DFT results

CsRu6Al4As2 (P4/mmm, no. 123) was studied in r2SCAN, where its magnetization M equals 0.00 μB per atom.

Within RPBE, a (001) slab of La2PbBi (I4_1/amd, no. 141) (remark: on the La side of (001), next to La and Pb) is found to have a RPBE activation energy for N2 dissociation from the gas phase of 1.14 eV and an E_ads(dissociated N2, adjacent fragments, RPBE) of -0.97 eV.

Zr substituting for Ta (ZrTa) in Ta3O7I (Cmcm, no. 63) was studied in the study of a defect (r²SCAN+rVV10, against HSE06's band edges), where its E_f(defect) at E_F = (E_V + E_C)/2 for the most favorable chemical potentials equals 0.81 eV.

Within r²SCAN+rVV10, Cu2HgSnTeSe3 (Cm, no. 8) is found to have a modulus of elasticity in shear of 20 GPa and a Young's modulus of 55 GPa.

Within r²SCANh, Ga15RhSn8O40 (P1, no. 1) is found to have a calculated energy band gap of 2.37 eV.

Within r2SCAN, Hf2OsSi2 (C2/m, no. 12) is found to have a magnetization M of 0.00 μB per atom.

The (101) surface of PbZn8Be8Ge15N32 (P-4) was studied in r2SCAN (remark: may be polar), where its surface energy equals 2.04 J m⁻².

Within r2SCAN, PdAlF5 (C2/c, no. 15) is found to have a magnetization M of 0.00 μB per atom.

Within PBEsol, BaPd2Pt6HgSi8 (P1, no. 1) is found to have a modulus of elasticity in shear of 51 GPa and a Young's modulus of 136 GPa.

CsZr10O4N8 (P2_1/m, no. 11) was studied in r2SCAN, where its magnetization M equals 0.00 μB per atom.

Within r2SCAN, Ba24PaZr2TcO32 (P4/mmm, no. 123) is found to have a B_0 of 74 GPa.

InHf4S8 (R-3m) was studied in r2SCAN, where its calculated energy band gap equals 0.00 eV.

Within r2SCAN, Na3LaMo4O12 (Im-3, no. 204) is found to have a B_0 of 159 GPa.

Mn2GeO6 (Cmmm, no. 65) was studied in r2SCAN, where its modulus of elasticity in shear equals 133 GPa and its Young's modulus equals 340 GPa.

Co7Ni2 (P-31m, no. 162) was studied in r2SCAN, where its mass per unit volume equals 9.17 g/cm^3, its energy above the convex hull of competing phases equals 31 meV per atom, its cohesion energy equals 4.67 eV per atom and its total DOS at the Fermi energy equals 0.88 per eV per atom.

A neutral Ga vacancy (VGa) in Ba3Ir2Ga3 (Cmcm, no. 63) (Ga-rich limit) was studied in r2SCAN, where its formation enthalpy equals 1.48 eV.